When Li2SrTa2Te7 (space group I4/mmm) is calculated with GGA-PBE, the mass density is 6.451 g cm⁻³, the ⟨dNN⟩ is 2.848 Å, the a-axis lattice constant is 5.669 Å, the unit-cell parameter c is 21.73 Å and the average Te-site bond length (first coordination sphere) is 2.819 Å.